Calculated properties

Task: estimate the r²SCAN result for an added carbon atom in amorphous W2C (in one cell, at the most stable site, with nearby atoms W 2.05, W 2.06, W 2.08, W 2.08, W 2.10 Å away) (remark: a learned potential made the glass).
Answer: atoms-in-molecules (AIM) net charge on the C atom -1.54 e, rough estimate of the partial volume of carbon 7.7 Å^3 and largest displacement magnitude among host atoms (on W) 0.29 Å

Q: What does optB88-vdW//rev-vdW-DF2 give for the reaction Mo(NH3)P* → Mo(NH3)* + P* on Mo/N-terminated β-Mo2N(001) (remark: the same calculation in rev-vdW-DF2 missed its lab check; an earlier saddle may be higher; no saddle was found on the path)?
A: The forward barrier on the proposed reaction coordinate, measured from the adsorbed reactant is 0.43 eV.

Task: estimate the HSE06 on r²SCAN geometries result for an In atom (bonded to 5 O; 3.37 Å from the defect) at an O vacancy (charge +2; the missing O was bonded to 3 In and 1 Zn; nearest metals In at 2.5 Å, In at 2.6 Å, Zn at 2.7 Å, In at 2.9 Å and In at 3.4 Å) in amorphous oxide with a metal composition of In:Ga:Zn = 3:1:1 (remark: such values missed their lab check, which had only other elements; a learned potential made the glass).
Answer: ¹¹⁵In C_Q -243 MHz

Task: estimate the r²SCAN+rVV10 result for GaN(0001) with 75% of the surface Ga atoms terminated by NH2 and 25% by NH3, after replacement of 2.9 NH2/nm² with Br (1.05 nm² cell) (remark: a rebuilt layer, which a real surface needn't reach; the polar slab has an unscreened field).
Answer: mean net atomic charge (Bader) before modification, surface Ga that gains 1 added Br neighbours 1.67 e, avg. Bader partial charge, surface Ga carrying 1 added Br, after modification 1.61 e, average backbond length to N before the modification for surface Ga bound to 1 of the added Br (intact backbonds only) 1.949 Å and mean d(Ga–N) of intact back bonds, post-modification, surface Ga with 1 added Br 1.923 Å

Task: estimate the HSE06 result for polar orthorhombic (Pca21) HfO2 with C on 1.56% of the anion sites and compensating vacancies on 1.56% of the O sites (stress-free, Hf32CO62 cell) (remark: not checked against measurements).
Answer: B_H 221 GPa and G_VRH 111 GPa

Task: estimate the RPBE//rev-vdW-DF2 result for Ir(CH2CHCHCH2)(ads) → Ir(ads) + CH2CHCHCH2(ads) on Ir(100).
Answer: intrinsic activation energy of the surface step, from the adsorbed reactant 1.19 eV

Q: What does RPBE give for diffusion of the substitutional Mg–V_Al complex along the [1-10]-axis Σ3 (112) symmetric tilt grain boundary of IrAl (CsCl type) (remark: not checked against measurements)?
A: The defect segregation energy with respect to bulk IrAl (negative = bound) is 0.25 eV.

Q: What does GGA-PBEsol give for one adsorbed niobium atom at a step with a triangular microfacet (B type) on the (0001) surface of ruthenium?
A: The E_step − E_terrace (adatom at the lower step edge) is -0.760 eV.

Task: estimate the harmonic transition-state theory on RPBE//rev-vdW-DF2 result for the CH2C(CH)NH* → CH2C(CH)N* + H* step on the (101) face of Al/Cu-terminated θ-CuAl2 (remark: a pose that displaces a surface atom is lower).
Answer: log10 of the forward rate constant in s⁻¹ at 200 °C 0.7, log10 of the forward rate constant in s⁻¹ at 300 °C 2.8 and log10 of the forward rate constant in s⁻¹ at 400 °C 4.4

Task: estimate the r²SCAN result for vanadium diffusing by the vacancy mechanism in molybdenum monocarbide (MoC) (P-6m2, hexagonal) (on Mo's site, paired with a vacancy of Mo) (remark: not checked against measurements; activation energies built on it missed their lab check).
Answer: E_m in the (001) plane 2.85 eV, upper bound on the migration barrier for three-dimensional diffusion 3.33 eV and highest transition-state energy among the impurity hops, referenced to the ground-state impurity–vacancy complex 2.26 eV

Task: estimate the rev-vdW-DF2 on r²SCAN+rVV10 geometries result for the reaction P=O + HCl → P(Cl)-OH of one molecule with one P=O bond in borophosphosilicate glass (Si28B6P4O75, B:P:Si = 3:2:14) (lowest found in a search over such bonds) (remark: barely checked against measurements; the glass is a bond-switching model; probably about 0.2 eV too low, to judge by coupled cluster on molecules; the molecule may have easier ways to react).
Answer: transition state energy E_TS (referenced to the free gas and pristine glass) 0.58 eV

Task: estimate the optB88-vdW//rev-vdW-DF2 result for the elementary step Si3H8* → SiH3SiHSiH3* + H* on CoSi2(111) (Si termination) with N,N'-diisopropylacetamidinate pre-adsorbed at 1.3 per nm² (1.49 nm² cell, iPr-amd: N,N'-diisopropylacetamidinate) (remark: not checked against measurements; an adsorbed state may be short-lived).
Answer: ΔE of reaction with adsorbates at infinite separation -0.69 eV

Task: estimate the DD-r²SCAN result for the Ga-Ga pair (GaSi–GaSi) in α-quartz silica (in its lowest form at each charge) (remark: the pair may not be bound; not checked against measurements).
Answer: relaxation volume for q = -2, E_F at the VBM 17.3 Å^3, relaxation volume (charge state -2, electron reservoir at the CBM) -24.0 Å^3, change in formation energy per unit tensile biaxial strain in the (001) plane for charge state -2 with the Fermi level at the valence band maximum -87 meV/%, strain derivative of the defect formation energy for uniaxial stress along [100] (tensile strain positive), charge state -2, E_F at the VBM, minimum over defect orientations -54 meV/% and formation energy change per unit tensile strain under [100] uniaxial stress, highest value over orientations, q = -2, E_F at the valence band maximum -27 meV/%

Q: What does r²SCAN+rVV10 give for EtSH adsorbed on bare diamond(100), with symmetric dimers (2×1) (coverage 0.99 per nm², intact) (remark: this method missed its lab check; a lower magnetic state wasn't used; at best metastable, as a reacted form is lower in r2SCAN+rVV10)?
A: The adsorption energy (negative if bound) is -0.57 eV.

Task: estimate the r²SCAN+rVV10 result for the band of the antisymmetric B-H stretch of BH2 bonded to two Ge (one mode per cell) at the reacting site after the step B2H6(g) → BH3* + BH3(g) (at two bonded surface atoms (bare Ge and bare Ge)) on otherwise H-terminated Ge(110) (1.4 nm² cell) (remark: the product may have lower forms).
Answer: average length of the stretching bonds 1.192 Å and Cartesian interatomic force constant along the bond 22.0 eV/Å²

Task: estimate the RPBE on rescaled r²SCAN geometries result for Cl trapped at a vacancy of Al in Ti2AlC (P63/mmc) (Cl next to 6 Ti and 6 Al, including the vacancy's formation, Cl taken from HCl with release of H2, removed Al referred to the pure element) (remark: not checked against measurements).
Answer: solution energy without ZPE correction 1.40 eV and energy of dissolution (r2SCAN ZPVE included) 1.39 eV

Task: estimate the ωB97M-V/C-PCM//B3LYP-D4 result for the aqueous oxidation of the Ge-Si bond of GeH2-Si on an edge of a ten-atom cage cut from silicon and capped with H, as on a (100) face, with Si elsewhere (a cluster model of SiGe) by peracetic acid (3 further explicit waters, etchant at 1 mol/L, multistep oxidation) (remark: this method missed its lab check).
Answer: ΔG(separated reactants → reactant complex) at 25 °C 36.2 kJ/mol, free energy of the Si–O bond-forming transition state TS1 relative to the isolated reactants at 25 °C 114.7 kJ/mol, Gibbs energy change on forming the intermediate (bond not yet broken) from the isolated reactants at 25 °C 112.3 kJ/mol, Gibbs energy of the second transition state relative to the separated reactants (Ge-O forms, Ge-Si breaks, O-O breaks and H transfer, 25 °C) 126.1 kJ/mol and Gibbs free energy of the product complex relative to the separated reactants at 25 °C -365.3 kJ/mol

Q: What does CCSD(T)//ωB97X-D3(BJ) give for gaseous As(CF3)2 (name: bis(trifluoromethyl)arsenic) (remark: not checked against measurements)?
A: The VIE is 10.23 eV, the adiabatic ionization energy (rearranged cation) is 8.99 eV, the vertical EA is 2.41 eV, the adiabatic EA is 2.63 eV and the VDE of the anion is 2.83 eV.

Q: What does r²SCAN ΔSCF on r²SCAN+rVV10 geometries give for a Zn atom (in C2H5Zn; bonded to C, and to 2 O of the surface) of the adsorbed product of the step O-H* + ZnEt2 → O-ZnEt* + C2H6 on hydroxylated bixbyite Y2O3(111), with 3.1 bridging OH per nm² (coverage 0.52 per nm²) (remark: not checked against measurements; the product may have lower forms)?
A: The Zn 2p3/2 core-level shift vs. Zn bonded to 2 C in gas-phase diethylzinc is -2.48 eV, the initial-state part of the Zn 2p3/2 shift (relative to Zn bonded to 2 C in gaseous ZnEt2) is -1.36 eV and the final-state (screening) part of the Zn 2p3/2 shift (relative to Zn bonded to 2 C in gaseous ZnEt2) is -1.12 eV.

Q: What does transition-state theory on HSE06-D3(BJ)//r²SCAN+rVV10 with a CCSD(T) cluster correction give for the etch step (*Si)(*SiH)2Si(NH2) + HF(g) → (*Si)(*SiH)SiF(NH2) + *SiH2 (HF breaking the Si-Si chain bond) on Si(110):H (1 H per top Si) (1.25 nm² cell) (remark: r2SCAN+rVV10 missed its lab check on barriers)?
A: The log10 of the elementary-step rate per free surface site in s⁻¹ from the gas at p = 1 Torr and T = 25 °C is -28.2, the log10 of the elementary-step rate per free surface site in s⁻¹ from the gas at p = 1 Torr and T = 250 °C is -15.1, the log10 of the elementary-step rate per free surface site in s⁻¹ from the gas at p = 1 Torr and T = 600 °C is -8.0, the log₁₀ of the surface reaction rate constant k (s⁻¹) from the adsorbed state at 25 °C is -24.6, the log₁₀ of the surface reaction rate constant k (s⁻¹) from the adsorbed state at 250 °C is -8.8 and the log₁₀ of the surface reaction rate constant k (s⁻¹) from the adsorbed state at 600 °C is -0.3.

Q: What does rev-vdW-DF2 give for SiH3 adsorbed on Si-terminated IrSi(011) (axes b < a < c) precovered with 7.6 Si per nm² (1.57 nm² cell)?
A: The net QTAIM charge on the adsorbate is 0.12 e, the work function change upon adsorption, ΔΦ is -0.06 eV and the maximum harmonic vibrational wavenumber of the adsorbate is 2158 cm-1.

Q: What does transition-state theory on r²SCAN+rVV10 give for the etch step *TaOF + *F → TaOF2(g) (the Ta is an adatom, and takes F from the terrace) on Ta(110) with 3.3×10¹⁴ F/cm² on its terrace (1.23 nm² cell) (remark: not checked against measurements; the products lie above the transition state)?
A: The log10 of the rate coefficient for barrier crossing in s⁻¹ at 25 °C is -2.6, the log10 of the rate coefficient for barrier crossing in s⁻¹ at 250 °C is 4.0 and the log10 of the rate coefficient for barrier crossing in s⁻¹ at 600 °C is 7.5.

Task: estimate the r²SCAN result for Mo at the vanadium position (Mo_V) in divanadium nitride (V2N) (P-31m, trigonal).
Answer: QTAIM atomic charge q(Mo) 0.36 e, magnetic moment on the Mo atom 0 μ_B, relaxation volume ΔV_rel 3.0 Å^3 and shortest Mo-N interatomic distance 2.03 Å

Q: What does GGA-PBEsol give for the band of the O-H stretch of OH bonded to Hf and La (one mode per cell) at the reacting site after the step O-HfCl3* + H2O → O-HfCl2(OH)* + HCl (earlier: HfCl4 binds at O-H and loses Cl as HCl) on hydroxyl-terminated hexagonal La2O3(0001) with a surface OH density of 10.0 nm⁻² (1.2 nm² cell) (remark: such values missed their lab check in r2SCAN+rVV10; one of several forms of this termination; the product may have lower forms)?
A: The ν̃_harm is 3708 cm-1.